{"compound": "hexagonal ErPt2Sn", "space_group": "P6_3/mmc, #194", "method": "DFT (r2SCAN)", "average atomic basin volume of erbium from Bader analysis [Å³]": 14.8, "average atomic basin volume of platinum from Bader analysis [Å³]": 22.9, "average atomic basin volume of tin from Bader analysis [Å³]": 18.7}
{"compound": "CaLaZn4", "space_group": "Immm", "method": "DFT (r2SCAN)", "remark": "metallic, and in good metals electrons carry most of the heat", "B/G": 2.18, "longitudinal elastic wave velocity (vl) [km/s]": 3.94, "transverse elastic wave velocity vt [km/s]": 2.10, "mean acoustic wave velocity [km/s]": 2.35, "Debye temperature (ΘD) [K]": 248, "minimum lattice contribution to the thermal conductivity [W/mK]": 0.57}
{"compound": "monoclinic Ag3In2(AsO4)3", "space_group": "C2/c, #15", "method": "DFT (r2SCAN)", "modulus of rigidity [GPa]": 32.7, "modulus of elasticity [GPa]": 87.4, "Poisson ratio": 0.34, "mass density [g cm⁻³]": 6.02, "K [GPa]": 86.5, "AU": 0.51}
{"compound": "orthorhombic Ba2AlSnTe5", "space_group": "Cmc2_1, #36", "system": "Sn-119 Moessbauer spectrometry", "method": "r2SCAN+rVV10", "isomer shift (IS) at the Sn site relative to CaSnO3 or SnO2 [mm/s]": 2.83, "Sn Mössbauer ΔEQ [mm/s]": 0.38, "Vzz(Sn) [×10²¹ V/m²]": -4.60, "asymmetry parameter η of the Sn EFG tensor": 0.21}
{"compound": "tetragonal InBi (indium monobismuthide)", "space_group": "P4/nmm, #129", "method": "r2SCAN+rVV10", "magnitude of the Bi quadrupole coupling constant [MHz]": 68.3, "frequency of the uppermost Bi NQR line [MHz]": 11.4}
{"compound": "triclinic ZnNiF4", "space_group": "P-1, #2", "method": "r2SCAN+U", "pressure derivative of the band gap [meV/GPa]": 9.3, "calculated dE_g/d ln V [eV]": -0.76, "calculated hydrostatic deformation potential of the lowest direct gap (dE/d ln V) [eV]": -0.79, "slope of ln(magnetic moment) vs. ln(volume)": 0.01, "K [GPa]": 81.3}
{"compound": "monoclinic Ag2AsS2", "space_group": "Pc, #7", "method": "DFT (r2SCAN)", "elastic constant C11 [GPa]": 61.6, "elastic constant C12 [GPa]": 39.6, "elastic constant C13 [GPa]": 32.9, "elastic constant C22 [GPa]": 72.0, "elastic constant C23 [GPa]": 36.1, "elastic constant C33 [GPa]": 59.8}
{"compound": "tetragonal Ba2Al2Sn5", "space_group": "P4/mmm, #123", "method": "DFT (r2SCAN)", "DOS(EF) (with SOC) [per eV per atom]": 0.46}
{"compound": "tetragonal YCuAs2", "space_group": "P4/nmm, #129", "method": "DFT (r2SCAN)", "average atomic basin volume of yttrium from Bader analysis [Å³]": 14.9, "average atomic basin volume of copper from Bader analysis [Å³]": 13.0, "average atomic basin volume of arsenic from Bader analysis [Å³]": 23.5}
{"compound": "orthorhombic TlIn2SnBr5", "space_group": "Cmc2_1, #36", "system": "Sn-119 Moessbauer spectrometry", "method": "r2SCAN+rVV10", "isomer shift (IS) at the Sn site relative to CaSnO3 or SnO2 [mm/s]": 4.20, "Sn Mössbauer ΔEQ [mm/s]": 0.11, "Vzz(Sn) [×10²¹ V/m²]": -1.17, "asymmetry parameter η of the Sn EFG tensor": 0.77}
{"compound": "trigonal BaMnP2Se8", "space_group": "P-3, #147", "method": "r2SCAN+rVV10", "calculated energy gap for the semiconducting spin direction [eV]": 0.81}
{"compound": "orthorhombic SrPdSn", "space_group": "Pnma, #62", "system": "Sn-119 Moessbauer spectrometry", "method": "DFT (r2SCAN)", "isomer shift (IS) at the Sn site relative to CaSnO3 or SnO2 [mm/s]": 1.90, "Sn Mössbauer ΔEQ [mm/s]": 0.90, "Vzz(Sn) [×10²¹ V/m²]": -9.84, "asymmetry parameter η of the Sn EFG tensor": 0.79}
{"compound": "monoclinic Ni5Pd2Pt2", "space_group": "C2/m, #12", "method": "DFT (r2SCAN)", "mean net atomic charge of Ni from Bader analysis [e]": 0.27, "mean net atomic charge of Pd from Bader analysis [e]": -0.17, "mean net atomic charge of Pt from Bader analysis [e]": -0.51}
{"compound": "tetragonal Mo2Ru5SiB2", "space_group": "P4/mbm, #127", "method": "DFT (r2SCAN)", "Vzz(B) [×10²¹ V/m²]": -0.14, "asymmetry parameter η of the B EFG tensor": 0.02, "magnitude of the B quadrupole coupling constant [MHz]": 0.141, "frequency of the uppermost B NQR line [MHz]": 0.071}
{"compound": "orthorhombic ordered Cu7Ge0.5Si0.5", "space_group": "Amm2, #38", "method": "DFT (r2SCAN)", "silicon 3p occupation number per atom": 3.2, "normalized first moment of the occupied Si 3p projected density of states about EF [eV]": -4.91}
{"compound": "tetragonal KBaAmO4", "space_group": "I4mm, #107", "method": "hybrid DFT (HSE06)", "calculated band gap [eV]": 3.10}
{"compound": "orthorhombic CaGa2Se2S2", "space_group": "Cccm, #66", "method": "DFT (r2SCAN)", "energy above the convex hull [meV/atom]": 27, "E_coh [eV atom⁻¹]": 3.90, "mass density [g cm⁻³]": 3.98}
{"compound": "monoclinic CuHP2O6", "space_group": "C2/c, #15", "method": "r2SCAN+rVV10", "magnitude of the H quadrupole coupling constant [MHz]": 0.048, "frequency of the uppermost H NQR line [MHz]": 0.040, "Vzz(P) [×10²¹ V/m²]": -7.29, "asymmetry parameter η of the P EFG tensor": 0.47}
{"compound": "K2NaInSb2", "space_group": "Cmce", "method": "r2SCAN+rVV10", "normalized first moment of the occupied Sb 5s projected density of states about the VBM [eV]": -8.40, "antimony 5p occupation number per atom": 4.2, "normalized first moment of the occupied Sb 5p projected density of states about the VBM [eV]": -1.35}
{"compound": "SrCaNi", "space_group": "P21/m", "method": "r2SCAN+rVV10", "mean net atomic charge of Sr from Bader analysis [e]": 1.02, "mean net atomic charge of Ca from Bader analysis [e]": 0.54, "mean net atomic charge of Ni from Bader analysis [e]": -1.56}
{"compound": "orthorhombic MgHf5Ru6", "space_group": "Immm, #71", "method": "DFT (r2SCAN)", "interband imaginary permittivity ε″ at 0.5 eV": 35, "interband imaginary permittivity ε″ at 0.75 eV": 17, "interband imaginary permittivity ε″ at 1 eV": 10, "interband imaginary permittivity ε″ at 1.25 eV": 12, "interband imaginary permittivity ε″ at 1.5 eV": 18, "interband imaginary permittivity ε″ at 2 eV": 21}
{"compound": "monoclinic Rb3Sr2NpTe6", "space_group": "C2/m, #12", "system": "Np-237 Moessbauer spectrometry", "method": "r2SCAN+rVV10", "Np Mössbauer isomer shift with respect to NpAl2 [mm/s]": -1}
{"compound": "tetragonal YCu2Si2", "space_group": "I4/mmm, #139", "method": "DFT (r2SCAN)", "elastic constant C11 [GPa]": 226, "elastic constant C12 [GPa]": 55.0, "elastic constant C13 [GPa]": 86.3, "elastic constant C33 [GPa]": 219, "elastic constant C44 [GPa]": 95.1, "elastic constant C66 [GPa]": 66.5}
{"compound": "monoclinic Ge(NH2)2F2", "space_group": "C2/m, #12", "method": "r2SCAN+rVV10", "electron effective mass along b [m₀]": 0.30, "electron effective mass along an axis tilted 11 degrees from [101] [m₀]": 0.47, "electron effective mass at 23° from the c axis [m₀]": 0.58}
{"compound": "tetragonal Cs2CuI2Br4", "space_group": "I4/mmm, #139", "method": "hybrid DFT (HSE06)", "magnitude of the largest Cu magnetic moment within atomic spheres [Bohr magnetons]": 0.50}
{"compound": "MgCd2ZnO4", "space_group": "Imma", "method": "DFT (r2SCAN)", "hole mass parallel to the c-axis [m₀]": 0.65, "hole effective mass along the a axis [m₀]": 1.1, "effective mass of holes in the b direction [m₀]": 1.5}
{"compound": "rhombohedral Cs4La3NpS8", "space_group": "R-3m, #166", "method": "r2SCAN+rVV10", "saturation magnetic polarisation Js [T]": 0.092}
{"compound": "perovskite dysprosium orthogallate", "method": "DFT (r2SCAN)", "dysprosium 5d occupation number per atom": 1.2, "normalized first moment of the occupied Dy 5d projected density of states about the VBM [eV]": -2.34, "gallium 4s occupation number per atom": 0.5, "normalized first moment of the occupied Ga 4s projected density of states about the VBM [eV]": -5.55, "gallium 4p occupation number per atom": 0.7, "normalized first moment of the occupied Ga 4p projected density of states about the VBM [eV]": -3.28}
{"compound": "tetragonal Li2Ti2Ir2GaSi", "space_group": "P-4m2, #115", "method": "DFT (r2SCAN)", "gallium 4p occupation number per atom": 2.8, "normalized first moment of the occupied Ga 4p projected density of states about EF [eV]": -2.72, "silicon 3p occupation number per atom": 3.3, "normalized first moment of the occupied Si 3p projected density of states about EF [eV]": -3.43}
{"compound": "orthorhombic CsDyZnTe3", "space_group": "Cmcm, #63", "method": "r2SCAN+rVV10 shifted to the HSE06 gap", "remark": "4f levels left out", "calculated E_onset − Eg [eV]": 0.17, "direct-transition absorption onset at α = 10 × 10⁴ cm⁻¹ [eV]": 2.84, "linear absorption coefficient (direct transitions, 589 nm) [per μm]": 0.013, "limiting efficiency of a 0.5-micrometre-thick solar cell based on the direct absorption spectrum [%]": 15.4}
{"compound": "C10H8Br2CdCl2N2", "space_group": "P21/c", "method": "hybrid DFT (HSE06)", "calculated minimum direct energy gap [eV]": 4.71, "calculated SOC-corrected band gap [eV]": 4.66}
{"compound": "rhombohedral Ca4Zn3Ge", "space_group": "R-3m, #166", "method": "DFT (r2SCAN)", "Drude plasma frequency [eV]": 4.67, "root-mean-square Fermi velocity [×10⁵ m/s]": 5.61, "ρ0λ product [×10⁻¹⁶ Ω m²]": 13.3, "smallest principal plasma frequency [eV]": 4.51, "max. plasma freq. [eV]": 4.75, "resistivity–mean free path product along the best axis [×10⁻¹⁶ Ω m²]": 12.9}